Computed values

L11 PdAg in R-3m by EAM (force field) → cell volume per atom 15.7 A^3/atom
zinc-blende SiGe in F-43m by HISS → cell volume per atom 21.0 A^3/atom